Calculations on Pd at the coincidence interface of Ru(0001) with Ti-terminated TiN(111) (substituting on the most compressed Ru site, one solute atom per 1.01 nm², matched at 16:13 surface cells, rotated by 13.9°, TiN strained by 0.3% and 0.3%) with DFT-r2SCAN (remark: not checked against measurements; an idealized interface, with no sites tried inside the TiN) yield an impurity segregation energy with respect to the substitutional position in bulk Ru (negative = attractive) of -0.10 eV.

With DFT-r2SCAN, we obtain for Ag at the (21-31) twin boundary in hcp Ru (substituting for Ru 0.2 Å from the boundary plane, one solute atom per 0.93 nm²) (remark: this method missed its lab check) an impurity segregation energy with respect to the substitutional position in bulk Ru (negative = attractive) of -0.95 eV.

Calculations on the Ru(0001)/double-layer graphene coincidence interface containing Cl (solute coverage of one atom per 0.82 nm², surface unit cells matched 13:16, relative rotation 13.9°, -1% and -1% strain on graphene) with rev-vdW-DF2 (remark: not checked against measurements; an idealized interface, with no sites tried inside the graphene) yield an E_seg,min (from a bulk Ru substitutional site, negative if bound) of -2.89 eV.